Bi4O4TeS (Cmmm) by LAK (remark: doubtful: the cell and its end members may not have kept one structure) → ΔH_mix relative to Bi2O2Te (I4/mmm) and Bi2O2S (I4/mmm) 19.86 meV per atom